AlH(CH3)F adsorbed on Al-terminated Al3Ta(110) by optB88-vdW//rev-vdW-DF2 (remark: the same calculation in rev-vdW-DF2 missed its lab check) → adsorption energy (negative if bound) -2.00 eV, formation energy (against Al(s), CH4(g), HF(g) and H2(g)) -2.52 eV
TiN(111), with a full layer of O in the places of the next N, and H on one O in three, acetic acid adsorbed, 0.93 nm² cell by transition-state theory on r²SCAN+rVV10 (remark: not checked against measurements) → Arrhenius activation energy of molecular desorption (250 °C) 0.90 eV, log10 of the prefactor of molecular desorption in s⁻¹ (250 °C) 17.2, log10 of the rate constant of molecular desorption in s⁻¹ (150 °C) 6.5, log10 of the rate constant of molecular desorption in s⁻¹ (250 °C) 8.6, log10 of the rate constant of molecular desorption in s⁻¹ (350 °C) 10.0, log10 of the rate constant of molecular desorption in s⁻¹ (450 °C) 10.9
an isolated pair of neutral Lu and W atoms, lowest electronic state found, relative to the separate atoms by scalar-relativistic r²SCAN (remark: not checked against measurements) → interaction energy (0.9 Å apart) 432.8 eV, interaction energy (1 Å apart) 255.0 eV
amorphous InGaZnO4 (cooled at 3 K/ps), O atom (bonded to 2 In, 1 Ga and 1 Zn at 1.96 to 2.26 Å), defect-free, quenched sample 5 by r2SCAN meta-GGA (remark: such values missed their lab check; a learned potential made the glass; the sign means little, as η is near 1) → quadrupole coupling C_Q of ¹⁷O 2.05 MHz, field-gradient asymmetry η 0.99
amorphous AlOF, reaction Al* + pyridine(g) → Al(py)* (py = pyridine) at a top Al atom (originally bonded to 4 F and 2 O), in a rebuilt form of the surface, 1.39 nm² cell by ωB97M-V//r²SCAN+rVV10 (remark: not checked against measurements; a state may be metastable; one site of one small amorphous model) → reaction energy of the ligand's uptake -1.49 eV
HfO2(-111) (monoclinic phase, bare surface), etch step NF3(g) → F (on 1 Hf) + NF2 (on 1 Hf) (NF3 breaking its N-F bond), cell area 1.31 nm² by transition-state theory on HSE06-D3(BJ)//r²SCAN+rVV10 (remark: not checked against measurements) → log10 of the rate of crossing the barrier in s⁻¹ (from the gas at 1 Torr, per free site, 25 °C) -6.9, log10 of the rate of crossing the barrier in s⁻¹ (from the gas at 1 Torr, per free site, 250 °C) -2.9, log10 of the rate of crossing the barrier in s⁻¹ (from the gas at 1 Torr, per free site, 600 °C) -0.6, log10 of the rate constant of crossing the barrier in s⁻¹ (from the adsorbed state, 25 °C) -1.4, log10 of the rate constant of crossing the barrier in s⁻¹ (from the adsorbed state, 250 °C) 4.9, log10 of the rate constant of crossing the barrier in s⁻¹ (from the adsorbed state, 600 °C) 8.2
gaseous SiHFBr, name: bromofluorosilyl radical by ωB97M-V//ωB97X-D3(BJ) (remark: not checked against measurements) → vertical ionization energy 8.96 eV, vertical electron affinity 1.45 eV, adiabatic electron affinity 2.30 eV, anion vertical detachment energy 2.94 eV
Ru2P (Pnma) by r²SCAN+rVV10//rev-vdW-DF2 (remark: not checked against measurements; has imaginary modes) → harmonic enthalpy of formation at 298 K (from solid Ru and black phosphorus) -0.448 eV/atom